DFT results

According to r2SCAN+rVV10, Lu5Au2Te2 (Cmce) has a (ρλ)_max (worst transport axis) of 95.0 ×10⁻¹⁶ Ω m².

According to r2SCAN, Pt3SnBi2 (Cmcm) has a (ρλ)_max (worst transport axis) of 16.1 ×10⁻¹⁶ Ω m².

According to r2SCAN, Fe2AsS3 (Pm) has a (ρλ)_max (worst transport axis) of 334 ×10⁻¹⁶ Ω m².

At the r2SCAN level, Sc5Rh4Cu (P4/mmm) shows a (ρλ)_max (worst transport axis) of 16.3 ×10⁻¹⁶ Ω m².

According to r2SCAN, ZrRhPd (Cm) has a (ρλ)_max (worst transport axis) of 20.3 ×10⁻¹⁶ Ω m².

According to r2SCAN, RuRh6Zn (P4/mmm) has a (ρλ)_max (worst transport axis) of 14.4 ×10⁻¹⁶ Ω m².

According to r2SCAN, AgIrCl2F4 (C2/m) has a (ρλ)_max (worst transport axis) of 128 ×10⁻¹⁶ Ω m² and a spin polarisation of the current of -95 %.

At the r2SCAN level, La2Cu3AuAl4 (P-4m2) shows a (ρλ)_max (worst transport axis) of 17.9 ×10⁻¹⁶ Ω m².